Calculated properties

crystal  system  method  remark  initial-state energy, E_IS, with the lone neutral site and H2 in the gas phase as the energy zero [eV]  E_TS − E(site⁰) − E(H2, gas) [eV]  relative energy of the final state (zero: separated neutral site and H2 gas molecule) [eV]
V_O near the SiO2/Si0.75Ge0.25(110) interface, Si0.75Ge0.25 strained to Si  0.1 Å into the Si0.75Ge0.25 from interface 1, total charge 0, reaction: Si-Si + H2 → Si-H + H-Si  r2SCAN+rVV10  one path at one site in one model; not checked against measurements  -0.06  2.15  -0.26
oxygen vacancy near the interface of silicon (110) with SiO2  5.0 Å into the amorphous SiO2 from interface 1, total charge 0, reaction: Si-Si + H2 → Si-H + H-Si  RPBE  one path at one site in one model; not checked against measurements  0.38  2.37  0.04